Computed values

[r2SCAN+rVV10] a shorted capacitor of polar (Pca21) HfO2 (111) between Ru(0001) electrodes, 6 cation planes thick, hcp Ru strained to fit the film, abrupt single-domain model, polarization counted from cubic fluorite, with 1/2 O removed and 1/2 N added for each outermost cation at its top interface, polarized toward the top interface, planes counted from the interface that the polarization points away from (remark: not checked against measurements): local density of states at the Fermi energy in cation plane 1 = 0.10 per eV per cation, local density of states at the Fermi energy in cation plane 2 = 0.0050 per eV per cation, local density of states at the Fermi energy in cation plane 3 = 0.00026 per eV per cation, local density of states at the Fermi energy in cation plane 4 = 0.00026 per eV per cation, local density of states at the Fermi energy in cation plane 5 = 0.0054 per eV per cation, local density of states at the Fermi energy in cation plane 6 = 0.097 per eV per cation
[HSE06 hybrid DFT] bixbyite indium sesquioxide, In-site vacancy adjacent to W on the In site, charge +1, spin 1/2, on the In site with 6 O at a mean 2.18 Å and the In site with 6 O at a mean 2.19 Å, about C1 symmetry, nucleus: In with 6 O at 2.10 to 2.27 Å, 2.22 Å from the atom with the most spin (remark: this charge is never the stable one; the isotropic part lacks core polarization): principal ¹¹⁵In hyperfine coupling constant of smallest magnitude = -69.7 MHz, A(¹¹⁵In) principal value (second largest in magnitude) = -71.2 MHz, ¹¹⁵In HFC tensor principal value of greatest magnitude = -78.1 MHz
[RPBE//rev-vdW-DF2] Me-amd(ads) → CH3NC(CH3)NCH2(ads) + H(ads) on Co(0001), Me-amd: N,N'-dimethylacetamidinate: reaction barrier measured from the adsorbed reactant = 0.76 eV
[rev-vdW-DF2//r2SCAN+rVV10] SnF4(001), reaction Sn(CH3CN)* + CH3CN(g) → Sn(CH3CN)2* at a top Sn atom (originally bonded to 6 F), 1.65 nm² cell (remark: not checked against measurements; a state may be metastable): reaction energy for uptake of the ligand = -0.50 eV
[rev-vdW-DF2] the reaction HCOOH* → CHOH* + O* on Mo(321) precovered with 6.3 Br per nm², 1.11 nm² cell (remark: not checked against measurements): ΔE_rxn (species adsorbed separately) = -1.24 eV
[r2SCAN molecular dynamics] clean Ge(100) surface with the p(2×2) buckled-dimer reconstruction, one impact of a neutral 50 eV Ar atom, incident along the normal, on a line that passes 0.78 Å from Ge 3.0 Å below the top and 1.28 Å from Ge 4.4 Å below the top, slab at 0 K, depths below the host's highest atom, negative above it (remark: one trajectory, not a mean): projectile's kinetic energy 0.8 fs into the simulation = 50.03 eV, projectile's kinetic energy 5 fs into the simulation = 50.01 eV, projectile's kinetic energy 9.2 fs into the simulation = 49.87 eV, projectile's kinetic energy 13.4 fs into the simulation = 49.29 eV, projectile's kinetic energy 17.6 fs into the simulation = 47.51 eV, projectile's kinetic energy 22 fs into the simulation = 43.06 eV
[r2SCAN meta-GGA] disilicon dinitride oxide [No. 36], F on the N site: off-center displacement of F (charge state 0) = 1.26 Å
[HSE06 ΔSCF on r2SCAN geometries] zinc-blende gallium(III) phosphide, Ga-site vacancy adjacent to Si on the Ga site, charge -2, atom: P with 1 Si at 2.22 Å and 2 Ga at 2.36 Å, 2.2 Å from the defect (remark: such values missed their lab check, which had only other elements; one k-point can split like atoms by about 0.3 eV): P 2p BE shift vs. pristine crystal = -0.89 eV
[HSE06 ΔSCF on r2SCAN+rVV10 geometries] pristine surface of amorphous Al2O3, Si atom (bonded to 3 C and Cl) of intact adsorbed SiMe3Cl, coverage 0.90 per nm² (remark: its lab check passed, but had no case like this; one small patch, and a learned potential made the glass; at best metastable, as a reacted form is lower): Si 2p3/2 core ionization energy (relative to the vacuum level of the surface with no adsorbate, calibrated using one experimental peak) = 107.54 eV
[ωB97M-V/SMD//B3LYP-D4] the aqueous cleavage of the Si-N bond of SiF3-N(CH3)SiH3 (a cluster model of SiCN) by water (helped by H3PO4), 3 further explicit waters, etchant at 1 mol/L, associative path (remark: this method missed its lab check; the change with temperature is unreliable; ωB97M-V's Si-N barriers are far below those from measured etch rates): Gibbs energy of activation at 80 °C taken as the largest increase from the reactants or any preceding minimum = 48.2 kJ/mol, base-10 logarithm of the per-bond Eyring rate in s⁻¹ at 80 °C and an etchant concentration of 1 mol L⁻¹ = 5.7, Gibbs energy of activation at 160 °C taken as the largest increase from the reactants or any preceding minimum = 62.9 kJ/mol, base-10 logarithm of the per-bond Eyring rate in s⁻¹ at 160 °C and an etchant concentration of 1 mol L⁻¹ = 5.4
[PBE0-D3(BJ)//ωB97X-D3(BJ)] gas-phase ion-pair formation e⁻ + Ge(OH)(iPr-amd) → Ge(OH)⁺ + iPr-amd⁻ + e⁻, iPr-amd: N,N'-diisopropylacetamidinato (remark: not checked against measurements): thermodynamic threshold (T = 0 K) = 8.82 eV
[HSE06 on r2SCAN geometries] In-Ga-Zn oxide (amorphous, 3:2:1 metal atomic ratio), Ga atom (bonded to 4 O at 1.82 to 1.86 Å), defect-free, quenched sample 4 (remark: such values missed their lab check; a learned potential made the glass): ⁷¹Ga C_Q = -16.7 MHz
[r2SCAN molecular dynamics] hydroxylated monoclinic HfO2(-111), with 2.3 terminal OH and 2.3 bridging OH per nm², then modified (OH replaced by Cl: 3.1 per nm²), recoil ejection of Hf from the surface, kick along the outward normal to the Hf atom, which has 5 Hf-O and 2 Hf-Cl bonds to the surface and lies 1.83 Å below the highest atom, 1.31 nm² cell at 0 K, one trajectory after a recoil of 20.13 eV: change in potential energy ΔU at t = 11.8 fs = 1.92 eV, change in potential energy ΔU at t = 23.8 fs = 4.74 eV, change in potential energy ΔU at t = 37.3 fs = 6.84 eV, change in potential energy ΔU at t = 53.8 fs = 9.70 eV, change in potential energy ΔU at t = 74.8 fs = 11.89 eV, change in potential energy ΔU at t = 104.8 fs = 12.06 eV
[r2SCAN+rVV10] hydrogen-passivated Si(100)-2×1 surface with one hydrogen atom on each dimer atom, etch step (*Si)2(*SiH)Si• + HF(g) → (*Si)2(*SiH)SiF + H(g) (the dangling bond taking F from HF), 1.18 nm² cell (remark: not checked against measurements): energy of the separated products relative to the separated reactants = 0.14 eV
[HSE06 hybrid DFT] luzonite Ga3AlAs4, Be on the Ga site, an ordered alloy (remark: not checked against measurements): highest stable charge state = 0.00 e, minimum stable charge state = -1 e
[r2SCAN meta-GGA] amorphous indium gallium oxide with an atomic In:Ga ratio of 2:1, O atom (bonded to 3 In; 2.89 Å from the defect) at interstitial H (charge -1; as H on metal; nearest metals In at 1.7 Å, In at 2.7 Å, In at 2.9 Å, In at 3.3 Å and In at 3.4 Å) (remark: not checked against measurements; a learned potential made the glass; usually not the lowest form at this charge; includes a lasting rearrangement of the glass; without the cell's charged background, about 0.2 eV higher per unit of positive charge; with the core hole its sign may differ): initial-state ΔBE(O 1s) vs. the O mean in the defect-free film = -0.22 eV, O 1s binding energy shift in the initial-state approximation, relative to the same atom without the defect = -0.15 eV